Simulation summary

formula & symmetry & method & result \\
\hline
Mg2Ta2O7 & P-1 & r2SCAN meta-GGA & strongest infrared line 595 cm-1; strongest infrared line's intensity 2358 km/mol; total infrared intensity 11673 km/mol; highest polar longitudinal frequency 950 cm-1 \\
Ba2GaGeN & P21/m & r2SCAN+rVV10 & rms displacement at 298 K (Ge, a) 0.099 Å; rms displacement at 298 K (Ge, b) 0.088 Å; rms displacement at 298 K (Ge, c) 0.126 Å; rms displacement at 298 K (N, a) 0.097 Å; rms displacement at 298 K (N, b) 0.115 Å; rms displacement at 298 K (N, c) 0.128 Å \\